First-principles data

r2SCAN gives SnCoTi in Pnma, No. 62 a heat of formation of -0.25 eV/atom.
r2SCAN gives Na2SeO3 in P21/c a heat of formation of -1.57 eV/atom. Experimentally, Na2SeO3 (P21/c) has a formation enthalpy of -958.6 kJ/mol (298 K).
r2SCAN+U predicts that AlCoCu₂Sr₂O₇ in Ima2, No. 46 has a heat of formation of -2.08 eV/atom.
r2SCAN predicts that ordered W₀.₅Mo₀.₅Rh in I4/mmm, No. 139 has a heat of formation of -0.17 eV/atom.
r2SCAN predicts that LaFeSn2 in P-1 has a heat of formation of -0.41 eV/atom.
r2SCAN gives Mg₂Sc₃ in R-3m, No. 166 a heat of formation of 0.02 eV/atom.
r2SCAN predicts that Au₇Ba₂As in P-4m2, No. 115 has a heat of formation of -0.51 eV/atom.
r2SCAN+rVV10 predicts that Fr₂SCl₆ in Fm-3m, No. 225 has a heat of formation of -1.28 eV/atom.
r2SCAN predicts that PbZr₄P₆O₂₄ in R-3, No. 148 has a heat of formation of -2.89 eV/atom.
r2SCAN predicts that ordered Hf₀.₅Ti₀.₅CoBi in Pm, No. 6 has a heat of formation of -0.29 eV/atom.
r2SCAN gives strontium zinc oxysulfide in Pnma, No. 62 a heat of formation of -2.04 eV/atom.
r2SCAN gives InPd₉La₂ in Cmmm, No. 65 a heat of formation of -0.69 eV/atom.